formula & symmetry & case & theory & remark & result \\
\hline
rutile TiO2 & P42/mnm & Al on Ti's site next to Ga on Ti's site, charge -1, spin 1/2, about C1 symmetry, nucleus: O with 2 Ti at 1.89 to 1.99 Å and 1 Al at 1.94 Å, 2.69 Å from the atom with the most spin, mean of 2 alike & PBEsol on HSE06 geometries & this charge is never the stable one; the sign means little, as η is near 1 & quadrupole coupling eQVzz/h of ¹⁷O -1.44 MHz \\
reaction Ru(CH2CHCHCH2)(PhEt)* → Ru(CH2CHCHCH)(PhEt)* + H* on Ru(0001) precovered with 7.5 NH per nm² & - & 1.59 nm² cell, PhEt: ethylbenzene & RPBE//rev-vdW-DF2 & the layer has a lower arrangement that the search missed; the barrier may be far too high, as the path may not begin at the reactant's lowest pose & energy of the transition state less that on the clean surface, both relative to the gas 3.11 eV \\